Relaxed structures from a DFT study of Na on Zn's site at the threading screw (c-type) dislocation in ZnO (P63mc)

They can include metastable forms and reference structures, such as a clean host or a free molecule. Learned potentials proposed many of the starting structures, and made any amorphous part.

The defect in the dipole's cell (NaO336Zn335, charge +1), relaxed in r2SCAN:
672
Lattice="17.7143 -19.567 2.6031 20.9673 19.567 -2.603 0 0 10.4225" pbc="T T T"
O 27.65 12.101 -1.477
O 18.039 12.124 -1.403
O 16.465 14.904 -1.426
O 21.229 12.131 -1.263
O 24.447 12.117 -1.288
O 19.615 14.968 -1.166
Zn 14.756 10.251 -1.063
O 22.838 14.946 -1.104
Zn 16.395 7.49 -0.851
Zn 27.705 10.225 -0.893
Zn 16.38 13.019 -0.871
Zn 18.001 10.256 -0.792
O 21.215 17.763 -0.846
Zn 26.102 7.419 -0.744
Zn 19.609 7.451 -0.658
Zn 24.471 10.237 -0.702
Zn 21.226 10.252 -0.67
Zn 26.091 13.032 -0.697
Zn 19.604 13.062 -0.652
Zn 17.991 4.66 -0.568
Zn 22.853 7.448 -0.62
Zn 22.846 13.041 -0.594
Zn 17.974 15.86 -0.558
Zn 24.489 4.647 -0.486
Zn 21.232 4.663 -0.454
Zn 21.223 15.837 -0.411
Zn 19.626 1.885 -0.216
Zn 22.869 1.878 -0.187
O 5.127 4.649 -0.115
Zn 1.873 0.897 0.088
Zn 5.113 0.887 0.091
Zn 37.302 0.899 0.123
O 32.293 1.881 0.089
O 8.305 4.772 0.083
Zn 14.596 -0.886 0.191
Zn 24.449 -0.892 0.165
Zn 8.311 0.844 0.189
O 9.768 2.124 0.172
O 34.023 4.651 0.239
Zn 27.664 -0.861 0.348
Zn 33.991 0.932 0.266
O 9.994 7.459 0.418
Zn 16.339 -3.663 0.525
Zn 6.728 3.662 0.496
O 11.451 -4.654 0.623
Zn 26.034 -3.682 0.584
O 11.649 4.648 0.603
O 11.597 10.263 0.568
O 30.982 -4.634 0.702
Zn 11.54 1.538 0.753
O 30.788 4.621 0.767
O 13.216 7.471 0.787
Zn 13.125 -3.591 0.863
Zn 9.83 3.92 0.923
Zn 8.282 6.575 0.854
O 14.81 10.281 0.918
Zn 27.607 -6.569 0.951
Zn 29.164 -3.927 1.02
Zn 32.494 3.6 0.973
O 29.245 7.427 0.954
O 8.276 -4.628 1.095
O 32.722 -1.917 1.105
Zn 30.858 -1.62 1.091
O 13.446 1.997 1.084
O 14.835 4.701 1.143
O 16.427 7.477 1.129
O 27.634 10.228 1.086
O 16.403 13.114 1.109
O 9.953 -1.722 1.201
Zn 11.541 6.525 1.218
O 26.039 7.422 1.233
O 18.019 10.289 1.187
Zn 11.56 -6.505 1.251
Zn 30.868 -6.518 1.34
O 27.646 4.59 1.252
O 19.614 7.446 1.322
O 21.22 10.271 1.31
O 24.433 10.261 1.277
O 19.613 13.106 1.329
O 26.038 13.08 1.285
Zn 9.949 -9.337 1.401
O 5.097 -4.628 1.407
O 29.294 1.692 1.449
O 17.995 4.617 1.412
Zn 30.922 6.482 1.395
O 22.829 7.442 1.361
Zn 13.14 9.339 1.386
O 22.825 13.082 1.385
O 17.994 15.927 1.424
Zn 9.968 -3.698 1.512
O 21.216 4.623 1.527
O 24.445 4.614 1.495
Zn 14.743 12.141 1.546
Zn 8.347 -6.522 1.624
O 6.708 -1.821 1.58
Zn 29.304 9.302 1.564
O 21.216 15.893 1.568
Zn 32.52 -3.808 1.684
O 3.491 -1.817 1.737
O 35.682 -1.76 1.676
O 16.353 1.774 1.673
O 26.05 1.808 1.726
Zn 29.331 3.694 1.718
Zn 13.148 3.828 1.658
Zn 14.755 6.59 1.658
Zn 16.367 9.354 1.708
O 19.59 1.813 1.766
O 22.83 1.815 1.796
Zn 27.698 6.504 1.758
Zn 26.063 9.302 1.826
Zn 17.971 12.147 1.836
Zn 27.663 12.072 1.762
Zn 16.331 14.948 1.824
Zn 17.971 6.525 1.913
Zn 19.591 9.331 1.899
Zn 22.83 9.328 1.943
Zn 24.449 12.118 1.943
Zn 6.755 -3.75 2.007
Zn 16.334 3.726 2.003
Zn 21.21 6.532 2.029
Zn 24.452 6.527 1.989
Zn 21.204 12.129 1.968
O 17.922 -0.989 2.095
O 21.196 -0.973 2.097
O 1.877 0.976 2.072
O 5.138 0.978 2.08
O 37.295 0.995 2.108
Zn 26.085 3.747 2.129
Zn 19.575 14.932 2.068
Zn 22.827 14.908 2.128
Zn 3.504 -3.741 2.171
O 14.559 -1.047 2.226
O 24.459 -0.977 2.151
O 8.36 1.007 2.19
Zn 19.58 3.74 2.196
Zn 22.828 3.742 2.23
O 27.702 -1.016 2.325
Zn 8.257 -0.93 2.276
Zn 34.026 -0.916 2.321
Zn 11.056 -0.648 2.259
Zn 14.629 0.96 2.292
O 33.969 1.079 2.282
O 19.587 -14.916 2.432
O 19.572 -3.75 2.375
O 22.828 -3.749 2.404
Zn 5.119 -0.963 2.438
Zn 21.204 17.69 2.384
O 16.319 -14.914 2.528
O 16.317 -3.754 2.504
Zn 1.879 -0.954 2.483
Zn 37.31 -0.946 2.472
Zn 30.432 0.613 2.462
Zn 27.587 0.929 2.453
Zn 17.956 0.95 2.467
Zn 21.198 0.956 2.514
Zn 24.43 0.959 2.53
O 6.756 3.752 2.487
O 17.961 -12.132 2.627
O 21.21 -12.122 2.597
O 19.585 -9.326 2.637
O 17.961 -6.53 2.612
O 21.201 -6.527 2.559
O 26.079 -3.762 2.569
O 24.426 -12.083 2.718
O 22.818 -9.31 2.672
O 24.45 -6.536 2.664
O 11.547 1.113 2.695
O 14.713 -12.121 2.823
O 16.348 -9.342 2.757
O 14.718 -6.578 2.82
Zn 19.557 -1.828 2.81
Zn 22.804 -1.829 2.842
Zn 3.506 1.823 2.799
O 8.352 6.565 2.831
O 26.071 -9.337 2.862
O 27.676 -6.563 2.926
O 13.074 -3.802 2.851
Zn 16.287 -1.807 2.857
Zn 6.723 1.821 2.91
Zn 35.712 1.829 2.916
O 9.956 3.848 2.876
Zn 17.974 -15.883 3.005
Zn 21.208 -15.892 2.986
O 13.094 -9.33 3.028
O 29.282 -3.846 2.966
Zn 26.017 -1.841 2.984
O 30.894 -1.141 2.976
O 32.457 3.831 2.953
O 9.99 9.318 3.02
Zn 17.967 -4.623 3.125
Zn 21.188 -4.626 3.073
Zn 5.106 4.627 3.106
Zn 14.747 -15.891 3.188
Zn 19.596 -13.087 3.178
Zn 22.811 -13.089 3.225
O 11.459 -12.132 3.151
Zn 19.59 -7.446 3.229
O 11.486 -6.517 3.231
Zn 24.409 -4.637 3.17
Zn 9.823 1.917 3.215
O 11.605 6.497 3.201
Zn 16.371 -13.086 3.287
Zn 17.992 -10.277 3.3
Zn 21.2 -10.267 3.262
Zn 22.798 -7.435 3.261
O 30.924 -6.488 3.319
Zn 14.77 -4.677 3.321
Zn 24.398 -10.239 3.385
O 9.88 -9.326 3.379
Zn 16.389 -7.463 3.352
Zn 26.003 -7.466 3.449
Zn 13.19 -1.938 3.412
Zn 29.118 -1.945 3.393
Zn 8.258 4.678 3.389
Zn 34.166 4.694 3.411
O 30.851 6.491 3.379
O 13.207 9.298 3.367
Zn 13.149 -13.072 3.548
Zn 14.769 -10.261 3.491
Zn 27.576 -4.688 3.48
O 9.762 -3.845 3.481
Zn 32.645 1.966 3.452
O 29.245 9.296 3.546
O 14.811 12.121 3.524
Zn 27.642 -10.242 3.643
O 8.247 -6.559 3.604
O 32.51 -3.615 3.65
O 13.146 3.585 3.627
O 14.792 6.463 3.633
Zn 9.927 7.444 3.637
Zn 13.163 -7.457 3.653
O 29.148 3.798 3.689
O 27.615 6.532 3.74
O 16.409 9.298 3.686
O 27.626 12.096 3.742
Zn 11.552 -10.274 3.814
Zn 29.246 -7.433 3.762
Zn 11.541 -4.628 3.82
O 26.021 9.312 3.806
Zn 11.538 10.254 3.803
O 18.007 12.135 3.815
O 16.392 14.964 3.802
Zn 30.828 -4.628 3.944
Zn 11.478 4.64 3.858
O 18.003 6.473 3.892
O 19.613 9.305 3.878
O 22.823 9.311 3.923
O 21.215 12.137 3.949
O 24.432 12.138 3.923
Zn 9.948 -7.464 4.022
O 6.676 -3.656 3.997
O 11.341 -1.383 3.972
O 16.377 3.65 3.981
Zn 30.934 4.617 3.963
O 21.215 6.491 4.008
O 24.424 6.485 3.971
Zn 13.124 7.442 4.036
O 30.806 1.418 4.108
O 26.032 3.666 4.118
Zn 14.748 10.252 4.149
O 19.595 14.967 4.05
O 22.828 14.957 4.11
O 3.463 -3.68 4.151
O 19.596 3.683 4.175
O 22.816 3.685 4.21
Zn 29.311 7.441 4.172
O 8.178 -0.796 4.257
O 34.061 -0.793 4.313
O 14.617 0.843 4.292
Zn 12.773 1.727 4.348
Zn 14.689 4.613 4.334
Zn 27.686 10.224 4.328
Zn 16.348 13.067 4.328
Zn 8.269 -4.771 4.377
Zn 9.553 -2.15 4.35
Zn 32.332 -1.789 4.427
O 5.059 -0.882 4.418
O 27.561 0.836 4.444
O 17.941 0.896 4.445
Zn 16.349 7.442 4.356
Zn 17.972 10.257 4.415
O 21.202 17.768 4.367
O 1.854 -0.892 4.463
O 37.306 -0.88 4.452
O 21.193 0.904 4.495
O 24.412 0.895 4.512
Zn 27.633 4.752 4.509
Zn 26.048 7.475 4.477
Zn 21.206 10.257 4.543
Zn 24.445 10.263 4.513
Zn 26.078 13.05 4.517
Zn 5.099 -4.661 4.634
Zn 28.985 2.101 4.568
Zn 17.937 4.647 4.645
Zn 19.58 7.452 4.551
Zn 22.823 7.461 4.594
Zn 19.585 13.06 4.561
Zn 22.829 13.052 4.621
Zn 24.433 4.67 4.721
Zn 17.946 15.857 4.653
O 16.346 -1.873 4.846
O 19.586 -1.87 4.792
O 22.829 -1.875 4.824
O 3.535 1.874 4.781
Zn 16.241 1.86 4.803
Zn 21.193 4.669 4.756
Zn 21.207 15.841 4.8
Zn 6.675 -1.877 4.902
Zn 35.644 -1.856 4.865
O 6.827 1.861 4.895
O 35.75 1.897 4.898
O 17.968 -15.81 4.986
O 21.22 -15.82 4.967
Zn 3.471 -1.885 4.976
O 26.061 -1.88 4.966
Zn 19.55 1.885 4.988
Zn 22.794 1.894 5.035
Zn 26.001 1.904 5.015
O 17.96 -4.646 5.105
O 21.21 -4.649 5.053
O 10.156 1.883 5.147
O 5.163 4.644 5.09
O 14.722 -15.796 5.165
O 19.6 -13.037 5.156
O 22.837 -13.033 5.206
O 21.216 -10.238 5.242
O 19.592 -7.442 5.209
O 22.835 -7.436 5.24
O 24.463 -4.657 5.152
O 16.352 -13.028 5.265
O 17.985 -10.254 5.278
O 16.378 -7.48 5.329
O 14.784 -4.772 5.301
O 29.249 -1.943 5.3
Zn 17.968 -0.883 5.318
Zn 21.197 -0.89 5.328
Zn 1.91 0.897 5.304
Zn 5.162 0.889 5.309
Zn 37.374 0.885 5.347
Zn 17.978 -17.734 5.416
O 24.448 -10.23 5.362
O 26.072 -7.464 5.426
O 27.691 -4.69 5.45
O 13.32 -2.124 5.388
Zn 24.416 -0.883 5.392
Zn 14.773 -0.842 5.406
Zn 8.502 0.884 5.394
O 32.855 2.247 5.429
O 8.418 4.653 5.359
O 34.202 4.833 5.388
O 13.118 -12.981 5.522
O 14.733 -10.223 5.469
Zn 27.649 -0.887 5.524
Zn 34.214 0.846 5.475
O 13.095 -7.459 5.637
Zn 19.589 -3.673 5.609
Zn 22.816 -3.683 5.635
O 10.011 7.452 5.617
Zn 19.604 -14.941 5.664
O 29.329 -7.455 5.743
Zn 16.357 -3.661 5.716
Zn 6.754 3.661 5.728
Zn 16.388 -14.933 5.768
Zn 21.208 -12.121 5.829
O 11.491 -10.263 5.796
Zn 17.991 -6.477 5.838
Zn 21.203 -6.481 5.795
O 11.439 -4.648 5.819
Zn 26.035 -3.682 5.809
O 11.642 4.647 5.831
O 11.602 10.263 5.783
Zn 18.003 -12.132 5.863
Zn 19.602 -9.3 5.871
Zn 22.807 -9.292 5.911
Zn 24.426 -6.49 5.901
O 30.937 -4.635 5.921
Zn 14.797 -12.101 6.044
Zn 24.4 -12.104 5.967
Zn 16.406 -9.327 5.991
O 9.873 -7.469 6.006
Zn 11.546 -1.54 5.967
Zn 31.142 1.861 6.001
O 30.853 4.586 5.969
Zn 8.34 6.494 6.05
O 13.207 7.454 6.013
Zn 26.031 -9.322 6.097
Zn 14.807 -6.576 6.071
Zn 13.257 -3.92 6.14
Zn 9.967 3.586 6.069
O 14.808 10.278 6.128
Zn 27.639 -6.53 6.156
Zn 29.227 -3.67 6.179
O 29.247 7.436 6.158
Zn 13.164 -9.326 6.257
O 9.641 -1.996 6.295
Zn 32.742 4.022 6.306
O 14.816 4.62 6.307
O 16.412 7.454 6.333
O 27.651 10.264 6.308
O 16.41 13.107 6.31
Zn 11.568 -12.131 6.394
Zn 11.548 -6.524 6.434
O 8.251 -4.699 6.354
O 32.477 -1.745 6.403
O 13.139 1.716 6.419
O 18.015 10.28 6.393
O 29.333 1.859 6.547
O 27.662 4.632 6.492
Zn 11.53 6.499 6.456
O 19.616 7.447 6.531
O 26.042 7.443 6.457
O 21.224 10.273 6.522
O 24.438 10.271 6.492
O 19.616 13.106 6.541
O 26.053 13.094 6.497
Zn 9.951 -9.334 6.609
Zn 30.852 -6.495 6.555
O 5.089 -4.611 6.615
Na 30.523 -0.726 6.632
O 17.998 4.624 6.629
Zn 30.922 6.501 6.577
O 22.835 7.443 6.574
Zn 13.144 9.326 6.596
O 22.834 13.086 6.599
O 18.004 15.946 6.641
Zn 13.123 3.693 6.724
O 21.229 4.624 6.738
O 24.462 4.609 6.703
Zn 14.748 12.139 6.747
Zn 32.421 -3.644 6.802
O 16.387 1.818 6.801
Zn 14.744 6.517 6.831
Zn 29.313 9.315 6.777
O 21.229 15.895 6.778
Zn 8.332 -6.587 6.873
Zn 9.938 -3.828 6.87
O 6.731 -1.771 6.876
O 35.673 -1.774 6.853
Zn 16.362 9.334 6.908
O 3.489 -1.805 6.959
O 19.61 1.818 6.971
O 22.871 1.814 7.017
O 26.163 1.783 6.991
Zn 29.329 3.802 7.042
Zn 27.699 6.551 7.005
Zn 26.075 9.332 7.045
Zn 17.974 12.137 7.04
Zn 16.355 14.935 7.013
Zn 17.97 6.534 7.122
Zn 19.593 9.332 7.108
Zn 6.749 -3.723 7.208
Zn 16.336 3.749 7.225
Zn 21.212 6.534 7.24
Zn 24.457 6.526 7.203
Zn 22.835 9.331 7.155
Zn 21.21 12.133 7.179
Zn 24.464 12.131 7.154
O 17.958 -0.975 7.306
O 21.225 -0.967 7.311
O 1.885 0.982 7.287
O 5.165 0.993 7.294
O 37.292 0.991 7.331
Zn 26.098 3.74 7.344
Zn 19.584 14.936 7.274
Zn 22.845 14.916 7.337
O 17.997 -17.683 7.398
Zn 3.497 -3.732 7.39
O 14.732 -1.009 7.408
O 24.496 -0.969 7.374
Zn 33.984 -0.968 7.448
O 8.531 1.049 7.429
Zn 19.589 3.745 7.402
Zn 22.841 3.744 7.449
Zn 8.452 -0.958 7.497
Zn 12.034 0.64 7.475
Zn 14.834 0.928 7.494
O 34.018 0.997 7.463
O 19.617 -14.914 7.644
O 19.594 -3.74 7.59
O 22.846 -3.743 7.615
O 27.83 -0.982 7.55
Zn 21.235 17.693 7.593
O 16.371 -14.899 7.747
O 16.338 -3.751 7.707
Zn 37.282 -0.953 7.684
Zn 1.868 -0.95 7.697
Zn 5.122 -0.947 7.665
Zn 17.975 0.966 7.664
Zn 21.224 0.963 7.724
Zn 24.496 0.969 7.747
Zn 27.836 0.996 7.698
O 6.77 3.754 7.707
O 17.99 -12.123 7.841
O 21.234 -12.125 7.809
O 17.979 -6.525 7.82
O 21.218 -6.527 7.774
O 26.096 -3.728 7.79
O 24.473 -12.123 7.942
O 19.603 -9.325 7.85
O 22.842 -9.32 7.888
O 24.464 -6.525 7.88
O 11.542 -1.121 7.912
O 14.779 -12.049 8.022
O 16.377 -9.316 7.969
O 14.742 -6.564 8.049
Zn 19.589 -1.818 8.029
Zn 3.523 1.83 8.006
O 8.367 6.574 8.025
O 26.084 -9.333 8.074
O 27.699 -6.544 8.133
O 13.136 -3.851 8.092
Zn 16.369 -1.82 8.131
Zn 22.838 -1.822 8.056
Zn 6.799 1.807 8.059
O 10.016 3.799 8.057
Zn 18.008 -15.884 8.223
Zn 21.237 -15.889 8.198
O 13.103 -9.315 8.239
O 29.333 -3.71 8.183
Zn 26.098 -1.795 8.168
Zn 35.686 1.794 8.16
O 32.449 3.694 8.212
O 9.987 9.322 8.231
Zn 17.99 -4.622 8.327
Zn 21.209 -4.625 8.284
Zn 5.117 4.62 8.328
Zn 14.794 -15.89 8.379
Zn 19.617 -13.086 8.392
Zn 22.833 -13.095 8.442
O 11.485 -12.116 8.381
Zn 19.605 -7.445 8.441
O 11.485 -6.499 8.418
Zn 24.433 -4.622 8.384
Zn 13.268 -1.92 8.434
O 11.603 6.511 8.436
Zn 16.396 -13.073 8.497
Zn 18.009 -10.271 8.516
Zn 21.216 -10.269 8.475
Zn 22.817 -7.44 8.471
O 30.922 -6.47 8.541
O 30.787 0.623 8.529
Zn 8.318 4.672 8.525
Zn 24.424 -10.265 8.592
O 9.882 -9.301 8.592
Zn 26.025 -7.456 8.65
Zn 16.416 -7.449 8.581
Zn 14.834 -4.677 8.606
Zn 27.634 -4.651 8.619
Zn 32.556 1.745 8.578
Zn 9.899 1.936 8.62
O 30.85 6.428 8.56
O 13.209 9.317 8.576
Zn 14.797 -10.207 8.714
Zn 29.169 -1.861 8.72
O 13.329 3.841 8.693
Zn 34.167 4.615 8.703
O 14.828 12.118 8.728
Zn 13.233 -12.94 8.792
O 8.298 -6.467 8.849
O 9.943 -3.59 8.839
O 32.537 -3.615 8.815
O 14.844 6.553 8.812
O 29.255 9.262 8.756
Zn 27.648 -10.256 8.853
Zn 13.165 -7.44 8.854
Zn 9.925 7.448 8.857
O 16.43 9.329 8.888
Zn 11.555 -10.245 9.028
Zn 29.252 -7.434 8.976
O 30.908 -0.803 8.991
O 29.301 3.503 9
Zn 11.549 4.623 9.028
O 27.671 6.419 8.979
O 26.051 9.273 9.021
Zn 11.536 10.256 9.011
Zn 11.61 -4.641 9.073
Zn 30.857 -4.605 9.128
O 18.025 6.483 9.104
O 19.633 9.3 9.088
O 22.839 9.299 9.133
O 6.712 -3.651 9.187
O 11.749 1.38 9.184
O 16.418 3.654 9.215
Zn 30.97 4.582 9.222
O 21.238 6.485 9.218
O 24.45 6.465 9.18
Zn 13.142 7.457 9.227
Zn 9.965 -7.442 9.256
O 26.075 3.641 9.316
O 3.49 -3.68 9.368
O 19.634 3.681 9.382
O 22.854 3.679 9.425
Zn 29.334 7.407 9.4
Zn 8.396 -4.614 9.545
Zn 32.642 -1.836 9.545
O 8.468 -0.841 9.497
O 34.194 -0.73 9.496
O 14.918 0.794 9.475
Zn 6.737 -7.439 9.572
Zn 10.304 -1.729 9.554
O 5.146 -0.893 9.642
O 18.039 0.883 9.644
Zn 13.537 2.145 9.563
Zn 14.82 4.767 9.59
O 1.891 -0.896 9.676
O 37.344 -0.873 9.664
O 27.8 0.831 9.691
O 21.253 0.897 9.703
O 24.503 0.891 9.724
Zn 27.764 4.584 9.702
Zn 5.144 -4.642 9.846
Zn 29.613 1.704 9.873
Zn 6.841 -1.858 10.005
O 19.572 -1.869 10.011
O 22.844 -1.872 10.038
O 3.496 1.874 9.987
O 6.741 1.875 10.048
O 16.274 -1.862 10.116
Zn 35.692 -1.835 10.107
Zn 16.417 1.876 10.123
O 35.633 1.886 10.15
O 17.966 -15.813 10.204
O 21.225 -15.813 10.178
Zn 3.528 -1.877 10.176
O 26.115 -1.878 10.158
Zn 26.165 1.859 10.156
O 17.933 -4.643 10.31
O 21.199 -4.646 10.264
O 14.701 -15.831 10.368
O 19.591 -13.033 10.37
O 22.834 -13.039 10.42
O 19.574 -7.439 10.421
O 22.823 -7.436 10.449
O 24.456 -4.653 10.365
O 12.949 -1.888 10.365
O 16.338 -13.037 10.477
O 17.963 -10.244 10.494
O 21.205 -10.238 10.454
Zn 17.937 -0.889 10.533
Zn 21.199 -0.896 10.537
Zn 17.977 -17.739 10.632
O 24.439 -10.237 10.567
O 26.051 -7.481 10.628
O 16.333 -7.447 10.557
O 14.677 -4.657 10.577
O 27.647 -4.745 10.6
O 14.717 -10.242 10.691
O 29.25 -2.075 10.678
O 13.107 -13.057 10.764
O 13.078 -7.46 10.834
Zn 19.573 -3.677 10.818
Zn 22.808 -3.682 10.846
Zn 19.604 -14.939 10.875
Zn 16.369 -14.948 10.966
Zn 21.206 -12.123 11.04
O 11.487 -10.28 11.006
O 29.325 -7.445 10.96
Zn 21.192 -6.481 11.003
Zn 17.988 -12.13 11.071
Zn 19.591 -9.3 11.081
Zn 22.802 -9.295 11.116
Zn 17.974 -6.474 11.057
Zn 24.416 -6.49 11.106
Zn 24.408 -12.116 11.163
Zn 16.38 -9.307 11.205
O 9.884 -7.467 11.232
Zn 14.783 -12.121 11.271
Zn 26.018 -9.335 11.305
Zn 14.749 -6.499 11.268
Zn 13.153 -9.319 11.471
Zn 11.552 -12.151 11.596
O 17.952 -17.687 12.613
